Simulation summary

Compound & Space group & Theory & Result \\
\hline
Bi2P4O13 & C2/c, monoclinic & r²SCAN shifted to the HSE06 gap with spin–orbit coupling & refractive index at long wavelengths 1.77; electronic permittivity 3.12; refractive index at 589 nm 1.80; birefringence at long wavelengths 0.055; birefringence at 589 nm 0.061; Abbe number 38 \\
CdZnSeS & P3m1 & r²SCAN shifted to the HSE06 gap & refractive index at long wavelengths 2.37; electronic permittivity 5.61; refractive index at 589 nm 2.56; birefringence at long wavelengths 0.025; birefringence at 589 nm 0.012; onset of direct absorption at 1 per μm 2.28 eV \\